Computed values

MACE-MPA-0+D3(BJ) (machine-learned potential) run on La2Y2O4TeSe in Amm2, +1% biaxial strain in the (001) plane finished: energy difference ΔE with respect to the unstrained lattice = 2.298 meV atom⁻¹, half-trace of the in-plane stress tensor (compression negative) = 1.853 GPa
DFT-r2SCAN run on γ-germanium(IV) nitride, ε_[001] = +1%, uniaxial finished: energy difference ΔE with respect to the unstrained lattice = 0.932 meV atom⁻¹, uniaxial normal stress (compression negative) = 3.020 GPa
PET-MAD-S 1.6 (machine-learned potential) run on SnGe5N8 in F-43m, +0.8% biaxial strain in the (001) plane finished: energy difference ΔE with respect to the unstrained lattice = 1.330 meV atom⁻¹, half-trace of the in-plane stress tensor (compression negative) = 2.550 GPa
DFT-HSE06 run on A15 AuV3 in No. 223, under biaxial strain of -2.4% in the (001) plane finished: energy difference ΔE with respect to the unstrained lattice = 27.73 meV atom⁻¹, half-trace of the in-plane stress tensor (compression negative) = -13.85 GPa
DFT (LDA) run on wurtzite boron monophosphide, under biaxial strain of -3% in the (0001) plane finished: energy difference ΔE with respect to the unstrained lattice = 33.96 meV atom⁻¹, half-trace of the in-plane stress tensor (compression negative) = -16.63 GPa
DFT-PBEsol run on tetragonal ordered Sn0.125Ge0.25Si0.625 in No. 111, ε_[001] = +1%, uniaxial finished: energy difference ΔE with respect to the unstrained lattice = 0.671 meV atom⁻¹, uniaxial normal stress (compression negative) = 1.010 GPa
DFT-PBEsol run on rhombohedral HgSe2Te3Zn4 in No. 160, ε_[11-20] = +1.2%, uniaxial finished: energy difference ΔE with respect to the unstrained lattice = 0.590 meV atom⁻¹, uniaxial normal stress (compression negative) = 0.633 GPa
SevenNet-0 (machine-learned potential) run on orthorhombic indium tin fluoride (InSnF5) in No. 71, under biaxial strain of +1.5% in the (001) plane finished: energy difference ΔE with respect to the unstrained lattice = 3.255 meV atom⁻¹, half-trace of the in-plane stress tensor (compression negative) = 1.588 GPa
PET-OMAD-S (machine-learned potential) run on 3C-elemental silver, under biaxial strain of -0.75% in the (110) plane finished: energy difference ΔE with respect to the unstrained lattice = 1.064 meV atom⁻¹, half-trace of the in-plane stress tensor (compression negative) = -1.397 GPa
CAM-B3LYP run on monoclinic GaIn3PSb3 in No. 6, sheared by +4.5% between the [001] and [010] axes finished: energy difference ΔE with respect to the unstrained lattice = 7.997 meV atom⁻¹, shearing stress = 1.818 GPa
rVV10 run on BaZrO3 in I4/mcm, +1.5% biaxial strain in the (001) plane (remark: doubtful) finished: energy difference ΔE with respect to the unstrained lattice = 6.042 meV atom⁻¹, half-trace of the in-plane stress tensor (compression negative) = 4.395 GPa
DFT-r2SCAN run on orthorhombic Al3AsP2 in No. 44, +1.6% equibiaxial strain in (001), other strain components zero finished: energy difference ΔE with respect to the unstrained lattice = 6.380 meV atom⁻¹, half-trace of the in-plane stress tensor (compression negative) = 2.920 GPa